First-principles data

Within r2SCAN+rVV10, Ba2IrPtN (P4/mmm) is found to have a principal EFG component Vzz at the Ir site of -68.1 ×10²¹ V/m² and an asymmetry parameter η of the Ir EFG tensor of 0.00. Within DFT (r2SCAN), LaIn2 (Imma) is found to have a Curie transition temperature of 96 K, a magnetic transition temperature (MFA) of 133 K, a Curie-Weiss temperature θCW of 133 K, a magnon stiffness of 502 meV Å² and an exchange constant A of 0.91 pJ/m. NiAl(110) bonded to VSi2(11−21) was studied in r2SCAN+rVV10, where its contact angle θ equals 55 degrees. Within r2SCAN with HSE06 band edges, Mn on Ta's site in M'-LuTaO4 (P2/c) (in the growth that favours it most) (remark: further charges may be stable) is found to have a midgap formation energy of 0.76 eV. A native Pd interstitial (Pd(i)) in PdSeO3 (palladium selenite) (P21/m) (chemical potentials set by the host's decomposition products) was studied in r2SCAN+rVV10 with HSE06 band edges, where its formation energy E_f of the defect with charge -2 for a Fermi level at the top of the valence band equals 7.07 eV. Interstitial Rb in RbLiMoO4 (Cc) (in the growth that favours it most) was studied in r2SCAN with HSE06 band edges (remark: further charges may be stable), where its midgap formation energy equals -0.67 eV. Gd4MgIr (F-43m) was studied in DFT (r2SCAN), where its principal EFG component Vzz at the Ir site equals 25.6 ×10²¹ V/m² and its asymmetry parameter η of the Ir EFG tensor equals 0.21. Within DFT (r2SCAN), the 193Ir Mössbauer spectrum of Cs3IrF7 (P4/mbm) is found to have a quadrupole splitting (QS) at the Ir site of -6.98 mm/s, a principal EFG component Vzz at the Ir site of -45.2 ×10²¹ V/m² and an asymmetry parameter η of the Ir EFG tensor of 0.06. MnAsF2 (P21/m) was studied in hybrid DFT (HSE06), where its calculated Eg equals 1.22 eV. Within r2SCAN+rVV10, a neutral Ge vacancy (V(Ge)) in Cu2CdGeTe4 (I-42m) (Ge-rich regime) (remark: ends as Cu on Ge's site, 4.3 Å from a vacancy of Cu) is found to have a ΔM_tot of 0.0 μB. Within r2SCAN with spin–orbit coupling, HfNbMn2 (P4/mmm) is found to have an orbital magnetic moment of manganese with spins along c of -0.013 μB. Within r2SCAN with spin–orbit coupling, valence-band holes in 10H-silicon carbide (P3m1) is found to have a thermopower S with 1e+18 carriers/cm³ at 300 K of 601 μV/K, a thermopower S with 1e+19 carriers/cm³ at 300 K of 403 μV/K, a thermopower S with 1e+20 carriers/cm³ at 300 K of 213 μV/K and a thermopower S with 1e+21 carriers/cm³ at 300 K of 70 μV/K. Within DFT (r2SCAN), beta-Cu2V2O7 (C2/c) (at 300 K) is found to have a frequency ω at which the normalized cumulative κL of 100 nm grains reaches 50% of 74 cm-1 and a frequency ω at which the normalized cumulative κL of 100 nm grains reaches 90% of 314 cm-1. Within DFT (r2SCAN), Na2TiF6 (sodium hexafluorotitanate) (P321) is found to have a single-axis rms displacement u_rms (Na, 0 K) of 0.068 Å, a single-axis rms displacement u_rms (Ti, 0 K) of 0.047 Å and a single-axis rms displacement u_rms (F, 0 K) of 0.072 Å. Ca2CrMoO6 (P21/c) was studied in r2SCAN+U, where its b-axis hole effective mass equals 1.8 m_0 and its a-axis hole effective mass equals 4.8 m_0. Ni85Ta9P6 amorphous alloy was studied in DFT (r2SCAN) (remark: a learned potential made the glass; the density missed its lab check), where its mean coordination by solid-angle shells equals 12.150 and its mean bond length by solid-angle shells equals 2.508 Å.